Calculated properties

Crystal  Space group  Case  Functional  Remark  Result
BiAsSe3  P21/m  -  r²SCAN+rVV10  has imaginary modes; without LO-TO splitting  highest phonon wavenumber at q = 0 (without LO–TO splitting) 246 cm⁻¹
half-Heusler HfNiSi  -  for T = 300 K  r2SCAN  -  cutoff frequency for 50% of the phonon heat transport 49 cm⁻¹; cutoff frequency for 90% of the phonon heat transport 107 cm⁻¹